First-principles data

Task: estimate the DFT-LDA result for a Ga_Ti center in CaTi2O4 (space group Cmcm) (1 out of 12).
Answer: density of states within about 0.4 eV of the Fermi level 0.415 states/eV per atom